Calculated properties

compound, space group, case, theory, remark, ΔE_sub [eV]
rhombohedral SnTlFe₂O₆, R3, "substitutional As impurity at the Sn site, 1 of 4 replaced", r²SCAN, -, 1.99
monoclinic Mo₃TiS₂Se₆, Cm, "substitutional N impurity at the S site (next to 3 Mo), 1 of 4 replaced", BEEF-vdW, doubtful: it includes the strain energy of another functional's geometry, 1.79
"tetragonal lead(II,IV) oxide", P4₂/mbc, "substitutional Tl impurity at the Pb site (3-fold site), 1 of 12 replaced", r²SCAN, -, 1.90
orthorhombic Ca₃SiO, Imma, "substitutional S impurity at the O site, 1 of 6 replaced", LDA, doubtful: it includes the strain energy of another functional's geometry, 4.04
tetragonal Ta₃B₂, P4/mbm, "substitutional Ni impurity at the Ta site (6-fold site), 1 of 18 replaced", HSE06, -, 3.44
Ga2NP, P1, "Se substituting for P (site 2 of 2), 1 in 8", PBEsol, doubtful: it relaxed to a cell whose proportions differ from the given one's by over 8%, 0.41
hexagonal hafnium diboride, -, "substitutional Ta impurity at the Hf site, 1 of 8 replaced", r2SCAN+SOC, -, 1.07
Cu2ZnSiS4, Pmn21, "O substituting for S (site 2 of 3), 1 in 16", SevenNet-0+D3(BJ) (machine-learned potential), -, -1.30
cubic BiLiCs₂Cl₆, Fm3̄m, "substitutional Pb impurity at the Bi site, 1 of 4 replaced", HSE06, doubtful: it includes the strain energy of another functional's geometry, 1.23
GaBNP, -, "substitutional Ge impurity at the Ga site in a sheet, 1 of 8 replaced", PBEsol, -, 1.42
tetragonal ZnSrSb₂, P4/nmm, "substitutional K impurity at the Sr site, 1 of 8 replaced", HSE06, -, 1.57
tetragonal Nb₅Ba₂O₉, P4/mmm, "substitutional Lu impurity at the Ba site, 1 of 4 replaced", HSE06, doubtful: it includes the strain energy of another functional's geometry, 2.10
trigonal Pd₆S, P3̄1c, "substitutional Ni impurity at the Pd site, 1 of 36 replaced", r²SCAN, -, 0.41
trigonal tantalum disilicide, P3₁12, "substitutional As impurity at the Si site, 1 of 18 replaced", OFR2, doubtful: it includes the strain energy of another functional's geometry, 0.55
tetragonal Ni₄Sr₃Sb₄, I4̄2m, "substitutional La impurity at the Sr site, 1 of 9 replaced", HSE06, doubtful: it includes the strain energy of another functional's geometry, -0.49
cubic Sc₄C₃, I4̄3d, "substitutional Fe impurity at the Sc site, 1 of 16 replaced", TPSS, doubtful: it includes the strain energy of another functional's geometry, 2.43